{"compound": "non-crystalline SiO₂ with 4.1 surface OH per nm²", "system": "reaction O-H* + O-Si(OEt)3* → (O)2Si(OEt)2* + EtOH (later ligand exchange; following O-H* + Si(OEt)4 → O-Si(OEt)3* + EtOH; the grafted Si is bonded to one O of the surface), A = 1.45 nm² per surface cell", "method": "rev-vdW-DF2//r²SCAN+rVV10", "remark": "r2SCAN+rVV10 missed its lab check on barriers; one patch of a glass that a learned potential made", "activation barrier [eV]": 1.18, "reverse barrier (from the adsorbed products) [eV]": 0.57}
{"compound": "Cl-covered Si(111)", "system": "reaction GeCl2(g) + Cl* → GeCl3* (insertion in a surface bond) at a surface Si atom, 1.15 nm² cell", "method": "HSE06-D3(BJ)//r²SCAN+rVV10", "remark": "not checked against measurements", "activation barrier (from the adsorbed state) [eV]": 1.50, "transition-state energy (relative to the separated reactants) [eV]": 1.11, "reverse barrier [eV]": 0.81, "overall barrier (largest rise from any state to a later one) [eV]": 1.50}